First-principles data

Formula; Space group; System; Theory; ΔEf [eV/atom]; expt.
La2Pt3Al; R-3m; -; PBE; -1.05; -
orthorhombic yttrium scandium germanide (YScGe); Pnma; -; r2SCAN; -0.85; -
trigonal Pr2O2Se; P-3m1; -; r2SCAN; -3.29; -
tetragonal lithium vanadium oxide (Li3VO4); I-42m; -; r2SCANh; -2.55; -
rhombohedral Sc-Nb-Mn-Ga compound ScNb5Mn6Ga; R3m; -; r2SCAN; -0.11; -
tetragonal cobalt chromium oxide (CoCrO4); I4_1md; -; r2SCAN; -1.65; -
CsFe2P2; I4/mmm; no spin; r2SCAN; -0.39; -
Ta4Ru3B3; P63mc; -; PBEsol; -0.39; -
orthorhombic SrAlSbTe4; Pnma; -; r2SCAN; -0.78; -
rhombohedral lithium bismuth sulfide (Li5BiS4); R-3m; -; r2SCAN+D4; -1.24; -
orthorhombic manganese oxide (MnO2); Pnnm; -; r2SCAN+U; -1.81; MnO2 (pyrolusite, P42/mnm): formation enthalpy -520.03 kJ/mol, or -1.7966 eV/atom (298 K)
orthorhombic niobium fluoride (NbF3); Ibam; -; r2SCAN; -2.96; -